Calculated properties

Compound; Space group; Case; measured; Theory; Remark; Result
MgCaSrAsSb; Cmc21; -; -; LDA; -; lowest optical phonon at the zone centre (negative if imaginary) 57.60 cm⁻¹
Pb2CdTeO6; Fm-3m; -; -; PBEsol; -; "lowest optical phonon at the zone centre (negative if imaginary) -192.7 cm⁻¹; mean electronic relative permittivity 6.106; long-wavelength refractive index (mean over directions) 2.471; birefringence (extraordinary less ordinary index) 0.000"
Zn4Mg4S7Se; P3m1; -; -; r2SCAN; -; "lowest optical phonon at the zone centre (negative if imaginary) 27.71 cm⁻¹; mean lattice thermal conductivity at 300 K 11.73 W/(m K); lattice thermal conductivity across the c axis at 300 K 13.85 W/(m K); lattice thermal conductivity along the c axis at 300 K 7.504 W/(m K); mean lattice thermal conductivity at 300 K with a single isotope of each element 12.24 W/(m K)"
Na2SnF6 (sodium hexafluorostannate); P-31m; -; -; r2SCAN+D3(BJ)-ATM; -; "lowest optical phonon at the zone centre (negative if imaginary) 70.57 cm⁻¹; mean electronic relative permittivity 1.964; long-wavelength refractive index (mean over directions) 1.401; birefringence (extraordinary less ordinary index) 0.001"
Sc2Ir; I4/mmm; -; -; PBEsol; -; "lowest optical phonon at the zone centre (negative if imaginary) 151.6 cm⁻¹; resistivity from phonons at 300 K (in the basal plane) 49.10 μΩ cm; resistivity from phonons at 300 K (along c) 23.96 μΩ cm; electrons' mean free path at 300 K 3.739 nm"
SnAgCsCl6; P312; -; -; PET-OMat-S (machine-learned potential); -; lowest optical phonon at the zone centre (negative if imaginary) 22.10 cm⁻¹
TlSbF4; C2; same cell size and shape as TlAsF4; -; r2SCAN; -; "lowest optical phonon at the zone centre (negative if imaginary) 51.22 cm⁻¹; mean electronic relative permittivity 2.916; long-wavelength refractive index (mean over directions) 1.708"
ZnTiZr; I4mm; same cell size and shape as ZrTiAg; -; PET-OMat-S (machine-learned potential); -; lowest optical phonon at the zone centre (negative if imaginary) 134.6 cm⁻¹
LuAlO3; R32; -; LuAlO3 (perovskite, Pnma): thermal conductivity = 11 W/(m K) (298 K, undoped, average of literature values), thermal conductivity = 11 W/(m K) (single crystal, undoped, approximate literature average); r2SCAN; -; "lowest optical phonon at the zone centre (negative if imaginary) 141.4 cm⁻¹; mean lattice thermal conductivity at 300 K 4.967 W/(m K); lattice thermal conductivity across the c axis at 300 K 5.198 W/(m K); lattice thermal conductivity along the c axis at 300 K 4.506 W/(m K); mean lattice thermal conductivity at 300 K with a single isotope of each element 4.968 W/(m K)"
TiZrMgO5; Cmc21; -; -; r2SCAN; -; "lowest optical phonon at the zone centre (negative if imaginary) 96.29 cm⁻¹; mean electronic relative permittivity 4.155; long-wavelength refractive index (mean over directions) 2.038"
KGaSe2; I-42d; -; -; r2SCAN; -; lowest optical phonon at the zone centre (negative if imaginary) 49.47 cm⁻¹
Cd3MgOTe3; Pm; -; -; MACE-MPA-0 (machine-learned potential); -; lowest optical phonon at the zone centre (negative if imaginary) -72.31 cm⁻¹
AgScSe2; P-3m1; under an applied pressure of 1 GPa; -; PBEsol; -; "lowest optical phonon at the zone centre (negative if imaginary) 67.35 cm⁻¹; mean lattice thermal conductivity at 300 K 1.393 W/(m K); lattice thermal conductivity across the c axis at 300 K 1.504 W/(m K); lattice thermal conductivity along the c axis at 300 K 1.170 W/(m K); mean lattice thermal conductivity at 300 K with a single isotope of each element 1.396 W/(m K)"
Ga4Ta4Sc3Hf; I4mm; uniaxial strain ε = -1.5% along [100]; -; PBEsol; -; lowest optical phonon at the zone centre (negative if imaginary) 48.18 cm⁻¹
Mg3LiKO4; Cm; -; -; r2SCAN; -; lowest optical phonon at the zone centre (negative if imaginary) 114.2 cm⁻¹
PdMg2O4; Cmmm; -; -; LDA; -; "lowest optical phonon at the zone centre (negative if imaginary) 170.2 cm⁻¹; mean electronic relative permittivity 4.819; long-wavelength refractive index (mean over directions) 2.195"
TaCrBa2SO5; I4mm; -; -; SevenNet-0 (machine-learned potential); not the ground state; lowest optical phonon at the zone centre (negative if imaginary) 74.31 cm⁻¹
MoTaS3Te; P3m1; -; -; HSE06+D3(BJ); -; lowest optical phonon at the zone centre (negative if imaginary) 31.73 cm⁻¹
Sr2CN2F2; P-3m1; uniaxial strain ε = -0.5% along [1-100]; -; HSE06; -; lowest optical phonon at the zone centre (negative if imaginary) 72.17 cm⁻¹
Ge3S2BrCl; Cm; -; -; PET-OMat-S (machine-learned potential); -; lowest optical phonon at the zone centre (negative if imaginary) 53.41 cm⁻¹
Ga4Zn3Y; P4/mmm; -; -; PET-OMat-S (machine-learned potential); -; lowest optical phonon at the zone centre (negative if imaginary) -33.02 cm⁻¹
Sn2Si2CGe3; Amm2; uniaxial strain ε = -1.5% along [001]; -; HSE06; -; lowest optical phonon at the zone centre (negative if imaginary) 49.43 cm⁻¹
BaSrGe4P4; P2/m; -; -; r2SCAN+rVV10; -; lowest optical phonon at the zone centre (negative if imaginary) 73.76 cm⁻¹
KLaS2; R-3m; -; -; PBEsol+D3; -; lowest optical phonon at the zone centre (negative if imaginary) 99.56 cm⁻¹